DFT results

DFT-PBEsol predicts that a single adatom of W on the Cu(111) substrate capped with one pseudomorphic Zn layer (remark: not checked against measurements; the adatom is only metastable, as it can enter the surface; the adatom is metastable, as it's lower once it enters or rearranges the surface; functionals disagree on its spin; the added element's arrangement is assumed) has an E_exch, barrier for swapping with a top-layer atom of 1.028 eV.
RPBE gives a single Co adatom on Ta(110) with Bi in a quarter of its top layer (remark: not checked against measurements; the adatom is metastable, as it's lower once it enters or rearranges the surface; it may sink or react before it hops; probably depends on the cell's size; functionals disagree on its spin; the added element's arrangement is assumed) an E_exch, barrier for swapping with a top-layer atom of 0.214 eV.